DFT results

The (001) facet of NbRuAu in Pmma was studied in r2SCAN, where its ΔE_ads of undissociated H2O at the r²SCAN level equals -0.26 eV.
Within r2SCAN, the (01-11) facet of hexagonal lanthanum sesquioxide is found to have a ΔE_ads of undissociated H2O at the r²SCAN level of -0.75 eV.
The (0001) facet of Ga3Ti8N6 in P-6m2 was studied in r2SCAN, where its ΔE_ads of undissociated H2O at the r²SCAN level equals -0.43 eV.
The (001) facet of Nb4Rh17Te4 in Amm2 was studied in r2SCAN, where its ΔE_ads of undissociated H2O at the r²SCAN level equals -0.30 eV.